DFT results

1. Ba2B4Se13 [P21/c], F on Se's site, site 4e at 0.46 0.23 0.94: HSE06 hybrid DFT transition level above valence band (+1/0) 0.72 eV, transition level below conduction band (+1/0) 1.52 eV, transition level above valence band (0/-1) 0.78 eV, transition level below conduction band (0/-1) 1.47 eV
2. Br2Ti [P-3m1]: r2SCAN+U+rVV10 nearest neighbours (Ti–Br) 2.71 Å
3. Ba2O13Ti6(100) slab [C2/m], terminated by half a plane of O over Ba, from the bulk band edges: HSE06 hybrid DFT electron affinity 1.95 eV
4. F9Ir2Ni [P321]: r2SCAN meta-GGA computed whole band gap of the insulating spin 2.35 eV
5. Bi4La8SbTe3(0001) slab [R-3m], terminated by half a plane of La over SbTe3: r2SCAN+rVV10 work function 2.27 eV
6. Ge2Mo [Pnma], neutral missing Mo atom, Mo-rich limit: r2SCAN meta-GGA unrelaxed formation energy 3.11 eV, change of net moment 0.0 μB
7. AgCu2PS4 [I-42m], F on S's site, in the growth that favours it most: r2SCAN with HSE06 band edges formation energy with Fermi level in mid gap 1.30 eV
8. Mg7Zr(101) slab [I4/mmm], terminated by Mg over Mg, Mg, Mg and Zr and, on the other side, terminated by Mg over Mg, Mg and Zr: r2SCAN meta-GGA mean surface energy 1.07 J/m², mean tensile surface stress averaged over directions 0.4 N/m
9. CuS2Y [Pnma], H interstitial, growth conditions giving the lowest defect formation energy: r2SCAN with HSE06 band edges formation energy with Fermi level at valence band top (charge +1) 0.31 eV, formation energy with Fermi level at valence band top (charge 0) 2.38 eV, formation energy with Fermi level at valence band top (charge -1) 3.59 eV, formation energy with Fermi level at valence band top (charge -2) 6.68 eV, formation energy with Fermi level at valence band top (charge -3) 9.84 eV
10. double perovskite Ba2NiMoO6 [Fm-3m], (100) surface, ending in NiMoO4 over O, from the bulk band edges: HSE06 hybrid DFT electron affinity 3.97 eV
11. CuAlTe2 [I-42d], neutral Cu vacancy, Cu-rich: r2SCAN+rVV10 formation energy 0.18 eV
12. ordered GeSe0.25S0.75 [P-1], N-for-Se substitution: HSE06 hybrid DFT (remark: further charges may be stable) emission width at 300 K (electron capture at charge 0) 0.34 eV